Computed values

With BEEF-vdW on rescaled rev-vdW-DF2 geometries, we obtain for a single arsenic solute atom on a substitutional site 4.2 Å below the (0001) surface of ruthenium (remark: the same calculation in rev-vdW-DF2 missed its lab check on pure metals) a ΔE$_{sub}$ (As from AsH$_3$(g) − 3/2 H$_2$(g), Ru to Ru(s)) of 0.06 eV. With HSE06 on r²SCAN geometries, we obtain for an O atom (bonded to 2 In and 2 Zn; 3.70 Å from the defect) at an O vacancy holding one H (charge +1; as H on metal; the missing O was bonded to 3 In and 1 Zn; nearest metals In at 1.9 Å, Zn at 2.0 Å, In at 2.5 Å, In at 3.1 Å and Zn at 3.5 Å) in amorphous In-Ga-Zn-O (In:Ga:Zn = 4:2:3) (remark: such values missed their lab check; a learned potential made the glass; the sign means little, as η is near 1) a ¹⁷O NMR quadrupolar coupling parameter C_Q of -2.82 MHz. With HSE06-D3(BJ)//r²SCAN+rVV10, we obtain for the reaction HfI4 → HfI3* + I* on amorphous Al$_2$O$_3$ film surface with an areal OH density of 7.2/nm² (1.11 nm² surface unit cell) (remark: r2SCAN+rVV10 missed its lab check on barriers; includes a surface proton's move; one patch of a glass that a learned potential made; other bonds change too; the slab has a lower form) an E$_{TS}$ − E$_{IS}$, with the adsorbed state as initial state (IS) of 0.31 eV. Calculations on Ge on Al's site in zinc-blende AlAs (space group F-43m) with r2SCAN meta-GGA yield an unpaired-spin count for q = +1 of 0.0 and an unpaired-spin count for q = 0 of 1. Calculations on interstitial H in amorphous In-Ga-Zn oxide (In:Ga:Zn = 1:4:1) (174-atom sample no. 5) with r2SCAN meta-GGA (remark: a learned potential made the glass; the activation energy is too high, to judge by measurements) yield a long-range diffusion barrier relative to the most stable site, q = +1 of 1.52 eV. With HSE06 hybrid DFT, we obtain for a complex of substitutional fluorine on the oxygen site and a hafnium-site vacancy in HfO$_2$ (space group Pca2$_1$, no. 29) (most favourable atomic arrangement for each defect charge) (remark: not checked against measurements) a lowest principal value of the elastic dipole tensor for q = -3, E$_F$ = E$_{VBM}$ (positive = expansive) of 4.3 eV, an intermediate principal double-force moment of the defect (elastic dipole, positive = expansive), charge -3, Fermi level at the top of the valence band of 13.6 eV and a P$_1$ in the -3 charge state for E$_F$ = E$_v$ (elastic dipole principal values ordered P$_1$ ≥ P$_2$ ≥ P$_3$, positive for dilatation of the crystal) of 15.3 eV. With r²SCAN+rVV10, we obtain for (2,4-dimethylpentadienyl)(ethylcyclopentadienyl)ruthenium adsorbed on amorphous Ta2O5 with 4.7 OH per nm² (1.27 nm² cell) (remark: one patch of a glass that a learned potential made; the slab has a lower form) a change in the cell's dipole moment on adsorption (positive if its positive end points outward) of 0.19 e Å, a zero-point energy correction to the adsorption energy of 0.05 eV and an entropy of adsorption in the harmonic approximation at 250 °C and 1 bar of -208 J/(mol K). Calculations on Co on C's site in 3C-SiC (space group F-43m) (charge +1, Co relaxed off the site, like an interstitial beside a vacancy, no free-carrier scattering, 1e20 defects/cm³) with r²SCAN + T-matrix and Boltzmann transport (remark: this method missed its lab check on dopants that give free carriers; the defect's scattering is probably a little low) yield an average phonon-defect relaxation rate 1/τ at 2 THz, force-constant change only of 1.1 ns⁻¹, an average phonon-defect relaxation rate 1/τ at 3 THz, force-constant change only of 14 ns⁻¹, an average phonon-defect relaxation rate 1/τ at 4 THz, force-constant change only of 260 ns⁻¹, an average phonon-defect relaxation rate 1/τ at 6 THz, force-constant change only of 42 ns⁻¹, an average phonon-defect relaxation rate 1/τ at 8 THz, force-constant change only of 140 ns⁻¹ and an average phonon-defect relaxation rate 1/τ at 12 THz, force-constant change only of 130 ns⁻¹.